crystal  symmetry  theory  ε(0)
Ra4Sr2Se5S  C2/m  r2SCAN  14.9